wurtzite GaN with In on 8.33% of the cation sites, (0001) film at -1% biaxial strain, one quasi-random Ga44In4N48 cell by r²SCAN (remark: not checked against measurements) => static dielectric constant perpendicular to c at fixed strain 9.61, static relative permittivity εr along c at constant strain 10.84
gaseous NiF2⁻, anion of: nickel difluoride by ωB97M-V//ωB97X-D3(BJ) => ground-state spin multiplicity (2S + 1) 2
amorphous InGaZnO4 of low density (4.75 g/cm³), O atom (bonded to 2 In and 2 Zn; 2.89 Å from the defect) at an O vacancy (charge 0; the missing O was bonded to 2 In, 1 Ga and 1 Zn; nearest metals Zn at 1.8 Å, Ga at 1.9 Å, In at 2.6 Å, In at 2.6 Å and Ga at 3.3 Å) by HSE06 on r2SCAN geometries (remark: such values missed their lab check; a learned potential made the glass) => C_Q (e²qQ/h) of ¹⁷O -2.75 MHz
(001)-oriented silicon with a chemisorbed hydrogen adlayer (2×1 reconstruction), reaction GeH3SiH3(g) + H* → GeH3* + SiH4(g) (exchange with a surface group; the molecule's Ge atom gives one of its own H atoms to the leaving group, and takes the surface's) at a surface Ge atom next to Ge, simulation box cross-sectional area: 2.36 nm2 by rev-vdW-DF2//r2SCAN+rVV10 (remark: not checked against measurements) => forward barrier from the adsorbed state 1.49 eV, E(TS) − E(separated reactants) 1.13 eV, transition-state energy relative to the adsorbed products 1.74 eV, overall ΔE‡ including the desorption step (greatest rise from any state to any that follows it) 1.49 eV
TiAl (titanium monoaluminide) [P4/mmm], suspended 0.6 nm diameter [110]-oriented nanowire, indices of the four-atom cell, 5 atoms per repeat, as Al3Ti2 by RPBE on rescaled r2SCAN geometries (remark: not checked against measurements) => formation energy per atom relative to the bulk compound at 0 K (chemical potential of excess atoms taken from aluminum metal) 1.125 eV/atom, excess energy normalised by nominal surface area (T = 0 K, extra atoms referred to aluminum metal) 1.65 J/m^2
amorphous-phase SiO2, reaction Si-O + NH3 → Si-NH2 + H-O of one molecule with one Si-O bond, site selected as typical, Si–O distance 1.63 Å, first shell of 4 O for the attacked Si and 2 Si for the leaving O, Si–O–Si = 126° by rev-vdW-DF2 on r2SCAN+rVV10 geometries (remark: barely checked against measurements; a learned potential made the glass; other bonds change too; probably about 0.2 eV too low, to judge by coupled cluster on molecules; includes the molecule's move from another atom, where it may react more easily) => transition-state energy above the molecule's lowest state beside the bond 1.72 eV
gaseous Pd(OH)⁻, singlet, anion of: hydroxopalladium by ωB97X-D3(BJ) => Hirshfeld charge of the palladium atom -0.37 e, Hirshfeld charge on the hydroxyl group -0.63 e
Al (aluminium) [Fm-3m], tensile loading in the [111] direction, uniaxial stress state by r²SCAN (remark: past the first instability in r2SCAN) => shortest Al–Al bond length at peak stress among bonds present in the unstrained crystal 2.73 Å, maximum Al-Al distance at maximum stress among pairs that are neighbors at zero strain 3.23 Å
reaction Ru(EtCp)* → Ru(cyclo[C(CHCH3)CHCHCHCH])* + H* on Ru(0001) by r2SCAN+rVV10//rev-vdW-DF2 (remark: this method puts whole depositions too far uphill) => reaction energy with each species adsorbed separately -0.23 eV
gaseous SnF4(OH2)⁻, doublet, in loosely held pieces, anion of: aquatetrafluorotin by ωB97X-D3(BJ) => E_ZPE 0.856 eV, harmonic frequency of the softest vibrational mode 28 1/cm, max. harmonic vib. freq. 3816 1/cm
the reaction Rh(acac)2* → Rh(CH3C(O)CHC(CH2)O)(acac)* + H* on Rh(111), acac: acetylacetonate by rev-vdW-DF2 (remark: this method puts whole depositions too far uphill) => reaction energy with each species adsorbed separately -0.42 eV
the gas-phase reaction GaCl2(NHEt) → GaCl2(NH2) + C2H4 by r2SCAN-D4//PBE0-D3(BJ) (remark: not checked against measurements) => ΔH‡ (298 K), one step 274.0 kJ mol⁻¹
substitutional F at the O site in a-InGaZnO with In:Ga:Zn = 10:1:1, O site, original bond lengths 1.87 Å (Ga), 2.19 Å (In), 2.31 Å (In) by HISS (remark: a learned potential made the glass; not checked against measurements; one site in one model; includes a lasting rearrangement of the glass) => charge-state transition level (+1/−1) under the CBM -1.17 eV
Si-substituted Pca2₁ ZrO2, 6.25% of cation sites, one Zr30Si2O64 quasi-random supercell as a single-domain (001) film, equibiaxial strain of -2%, Voigt axes set with 1 on the long axis and 3 on the polarization vector counted from the fluorite structure by LDA (remark: not checked against measurements) => piezoelectric stress coefficient e31 -1.28 C/m², piezoelectric stress coefficient e32 -3.39 C/m², piezoelectric stress coefficient e15 -0.14 C/m², piezoelectric stress coefficient e24 1.29 C/m²
clean TiN(100) surface, N atom (bonded to H and 2 C) of intact adsorbed imidazole, adsorbate coverage of 0.86 per nm² by PBEsol ΔSCF on r2SCAN+rVV10 geometries (remark: not checked against measurements; the hole is probably overscreened in this small cell; a charge-transfer final state, so the main line may lie higher) => core-level N 1s binding-energy shift (relative to N bonded to H and 2 C in gaseous imidazole, after adding the adsorbate-free surface's work function) -2.00 eV
the gas-phase dissociation SiCl2Br2 → SiClBr2 + Cl by r2SCAN-D4//ωB97X-D3(BJ) (remark: not checked against measurements) => bond strength (BDE, 0 K) 4.41 eV